Simulation summary

GaAl7As4Sb4 (Cm) (+3% biaxial strain in the (100) plane) was studied in PET-MAD-S 1.6 (machine-learned potential), where its volume per atom equals 27 Å³/atom.